Calculated properties

A Ga atom (bonded to 4 O; 3.53 Å from the defect) at interstitial H (charge -1; as H on metal; nearest metals Zn at 1.7 Å, Zn at 1.8 Å, Ga at 2.2 Å, Zn at 2.9 Å and Zn at 3.1 Å) in amorphous In-Ga-Zn-O (In:Ga:Zn = 1:1:2) was studied in DFT (r2SCAN) (remark: such values missed their lab check; a learned potential made the glass; usually not the lowest form at this charge; includes a lasting rearrangement of the glass), where its quadrupole interaction constant C_Q of the ⁷¹Ga nucleus equals 23.1 MHz and its EFG asymmetry parameter η equals 0.22.
A Ga atom (bonded to 4 O at 1.83 to 1.85 Å) in amorphous InGaZnO4 of low density (5.24 g/cm³) (defect-free, quenched sample 3) was studied in HSE06 on r²SCAN geometries (remark: such values missed their lab check; a learned potential made the glass), where its quadrupole interaction constant C_Q of the ⁷¹Ga nucleus equals -12.0 MHz.
A Ga atom (bonded to 5 O; 2.15 Å from the defect) at an O vacancy (charge 0; the missing O was bonded to 3 Ga; nearest metals Ga at 1.4 Å, Ga at 1.5 Å, Ga at 2.1 Å, Ga at 3.2 Å and Ga at 3.3 Å) in amorphous gallium-zinc oxide (5:1 Ga:Zn) was studied in HSE06 on r²SCAN geometries (remark: such values missed their lab check; a learned potential made the glass), where its quadrupole interaction constant C_Q of the ⁷¹Ga nucleus equals 20.3 MHz.
A Ga atom (bonded to 4 O at 1.82 to 1.87 Å) in amorphous indium-gallium oxide (1:1 In:Ga) (defect-free quenched configuration #1) was studied in LAK on r²SCAN geometries (remark: such values missed their lab check; a learned potential made the glass), where its quadrupole interaction constant C_Q of the ⁷¹Ga nucleus equals 18.1 MHz.
A Ga atom (with a share of the trapped electrons; neighbours O at 1.82, 1.89 and 1.89 Å; nearest metal Ga at 2.52 Å; 1.57 Å from the defect) at an O vacancy (charge 0; the missing O was bonded to 2 Ga and 1 Zn; nearest metals Ga at 1.5 Å, Ga at 1.6 Å, Zn at 2.0 Å, Zn at 2.7 Å and Zn at 3.6 Å) in amorphous gallium-zinc oxide (1:2 Ga:Zn) was studied in DFT (r2SCAN) (remark: such values missed their lab check; a learned potential made the glass), where its quadrupole interaction constant C_Q of the ⁷¹Ga nucleus equals -13.3 MHz and its EFG asymmetry parameter η equals 0.71.
Within r²SCAN with semicore states, a Ga atom (bonded to 4 O at 1.82 to 1.88 Å) (the 2nd highest in coupling of 3 such) in glassy Ga₂O₃ (defect-free quenched configuration #4) (remark: such values missed their lab check; a learned potential made the glass) is found to have a quadrupole interaction constant C_Q of the ⁷¹Ga nucleus of -13.4 MHz.
Within DFT (r2SCAN), a Ga atom (bonded to 4 O at 1.83 to 1.93 Å) in amorphous In-Ga oxide (In:Ga = 1:5) (defect-free, quenched sample 2) (remark: such values missed their lab check; a learned potential made the glass) is found to have a quadrupole interaction constant C_Q of the ⁷¹Ga nucleus of 13.7 MHz and an EFG asymmetry parameter η of 0.24.
A Ga atom (bonded to 5 O; 3.89 Å from the defect) at an O vacancy holding one H (charge +1; as H on metal; the missing O was bonded to 3 Ga; nearest metals Ga at 1.9 Å, Ga at 2.3 Å, Ga at 2.3 Å, Zn at 2.5 Å and Ga at 3.4 Å) in amorphous In-Ga-Zn-O (In:Ga:Zn = 1:2:1) was studied in HSE06 on r²SCAN geometries (remark: such values missed their lab check; a learned potential made the glass; the sign means little, as η is near 1), where its quadrupole interaction constant C_Q of the ⁷¹Ga nucleus equals -15.2 MHz.
Within LAK on r²SCAN geometries, a Ga atom (bonded to 4 O; 3.42 Å from the defect) at an O vacancy (charge 0; the missing O was bonded to 3 Ga; nearest metals Ga at 1.4 Å, Ga at 1.6 Å, Ga at 2.1 Å, Ga at 2.8 Å and Ga at 3.4 Å) in amorphous In-Ga-Zn oxide (In:Ga:Zn = 1:4:1) (remark: such values missed their lab check; a learned potential made the glass) is found to have a quadrupole interaction constant C_Q of the ⁷¹Ga nucleus of -13.8 MHz.
Within HSE06 on r²SCAN geometries, a Ga atom (bonded to 4 O; 1.84 Å from the defect) at an O vacancy (charge +2; the missing O was bonded to 2 Ga and 2 Zn; nearest metals Ga at 1.8 Å, Zn at 2.3 Å, Zn at 2.6 Å, Ga at 2.6 Å and Zn at 3.0 Å) in amorphous gallium-zinc oxide (2:1 Ga:Zn) (remark: such values missed their lab check; a learned potential made the glass; includes a lasting rearrangement of the glass) is found to have a quadrupole interaction constant C_Q of the ⁷¹Ga nucleus of -17.4 MHz.
Within DFT (r2SCAN), a Ga atom (bonded to 4 O; 3.35 Å from the defect) at interstitial H (charge -1; as H on metal; nearest metals Zn at 1.6 Å, Zn at 1.7 Å, Ga at 2.8 Å, Zn at 3.3 Å and Ga at 3.3 Å) in amorphous In-Ga-Zn-O (In:Ga:Zn = 2:1:2) (remark: such values missed their lab check; a learned potential made the glass; usually not the lowest form at this charge; the sign means little, as η is near 1) is found to have a quadrupole interaction constant C_Q of the ⁷¹Ga nucleus of -12.1 MHz and an EFG asymmetry parameter η of 0.99.
Within LAK on r²SCAN geometries, a Ga atom (bonded to 4 O at 1.82 to 1.86 Å) in amorphous In-Ga-Zn-O (In:Ga:Zn = 2:2:1) (defect-free quenched configuration #1) (remark: such values missed their lab check; a learned potential made the glass) is found to have a quadrupole interaction constant C_Q of the ⁷¹Ga nucleus of -14.2 MHz.
A Ga atom (bonded to 5 O; 3.64 Å from the defect) at an O vacancy (charge 0; the missing O was bonded to 3 Ga; nearest metals Ga at 1.4 Å, Ga at 1.6 Å, Ga at 3.3 Å, Zn at 3.3 Å and Zn at 3.3 Å) in amorphous In-Ga-Zn-O (In:Ga:Zn = 1:3:2) was studied in LAK on r²SCAN geometries (remark: such values missed their lab check; a learned potential made the glass), where its quadrupole interaction constant C_Q of the ⁷¹Ga nucleus equals -17.8 MHz.
A Ga atom (bonded to 4 O; 3.85 Å from the defect) at an O vacancy holding one H (charge -1; as H on metal; the missing O was bonded to 2 In, 1 Ga and 1 Zn; nearest metals In at 2.0 Å, Zn at 2.0 Å, Ga at 2.5 Å, In at 2.6 Å and Zn at 3.1 Å) in amorphous In-Ga-Zn oxide (In:Ga:Zn = 1:3:6) was studied in DFT (r2SCAN) (remark: such values missed their lab check; a learned potential made the glass; the structure isn't a minimum in HSE06; metals trap two of the electrons, and in HSE06 such forms are almost never as stable as charge +1; includes a lasting rearrangement of the glass), where its quadrupole interaction constant C_Q of the ⁷¹Ga nucleus equals 17.3 MHz and its EFG asymmetry parameter η equals 0.14.
Within DFT (r2SCAN), a Ga atom (bonded to 5 O; 3.77 Å from the defect) at interstitial H (charge +1; as a hydroxyl; nearest metals Ga at 2.7 Å, In at 2.8 Å, In at 2.8 Å, In at 2.8 Å and Zn at 2.9 Å) in amorphous In-Ga-Zn-O (In:Ga:Zn = 3:1:2) (remark: such values missed their lab check; a learned potential made the glass; includes a lasting rearrangement of the glass; the sign means little, as η is near 1) is found to have a quadrupole interaction constant C_Q of the ⁷¹Ga nucleus of 16.8 MHz and an EFG asymmetry parameter η of 0.98.
Within DFT (r2SCAN), a Ga atom (bonded to 4 O; 3.77 Å from the defect) at interstitial H (charge +1; as a hydroxyl; nearest metals Zn at 2.3 Å, Zn at 2.4 Å, Zn at 2.5 Å, Zn at 2.8 Å and Zn at 3.2 Å) in amorphous Ga-Zn oxide (Ga:Zn = 1:1) (remark: such values missed their lab check; a learned potential made the glass) is found to have a quadrupole interaction constant C_Q of the ⁷¹Ga nucleus of 17.1 MHz and an EFG asymmetry parameter η of 0.73.
A Ga atom (bonded to 5 O; 3.55 Å from the defect) at an O vacancy (charge +2; the missing O was bonded to 2 In and 2 Ga; nearest metals Ga at 2.3 Å, In at 2.3 Å, Ga at 2.6 Å, In at 2.6 Å and In at 3.4 Å) in amorphous In-Ga-Zn-O (In:Ga:Zn = 4:2:3) was studied in DFT (r2SCAN) (remark: such values missed their lab check; a learned potential made the glass), where its quadrupole interaction constant C_Q of the ⁷¹Ga nucleus equals -21.5 MHz and its EFG asymmetry parameter η equals 0.29.
Within DFT (r2SCAN), a Ga atom (bonded to 5 O; 2.66 Å from the defect) at an O vacancy holding one H (charge -1; as H on metal; the missing O was bonded to 1 In, 2 Ga and 1 Zn; nearest metals Ga at 1.3 Å, In at 1.7 Å, Zn at 2.7 Å, Ga at 3.1 Å and Zn at 3.3 Å) in amorphous In-Ga-Zn-O (In:Ga:Zn = 2:1:3) (remark: such values missed their lab check; a learned potential made the glass; metals trap two of the electrons, and in HSE06 such forms are almost never as stable as charge +1) is found to have a quadrupole interaction constant C_Q of the ⁷¹Ga nucleus of 25.2 MHz and an EFG asymmetry parameter η of 0.29.
Within HSE06 on r²SCAN geometries, a Ga atom (bonded to 4 O; 3.61 Å from the defect) at an O vacancy (charge 0; the missing O was bonded to 1 In and 2 Ga; nearest metals In at 1.7 Å, Ga at 1.8 Å, Ga at 2.5 Å, Ga at 3.3 Å and In at 3.4 Å) in amorphous indium-gallium oxide (2:1 In:Ga) (remark: such values missed their lab check; a learned potential made the glass; includes a lasting rearrangement of the glass; the sign means little, as η is near 1) is found to have a quadrupole interaction constant C_Q of the ⁷¹Ga nucleus of -17.1 MHz.
A Ga atom (bonded to 4 O; 3.52 Å from the defect) at an O vacancy (charge +2; the missing O was bonded to 2 In and 2 Zn; nearest metals Zn at 2.2 Å, Zn at 2.4 Å, In at 2.5 Å, In at 2.7 Å and Ga at 2.9 Å) in amorphous In-Ga-Zn-O (In:Ga:Zn = 2:1:1) was studied in HSE06 on r²SCAN geometries (remark: such values missed their lab check; a learned potential made the glass; includes a lasting rearrangement of the glass), where its quadrupole interaction constant C_Q of the ⁷¹Ga nucleus equals 22.9 MHz.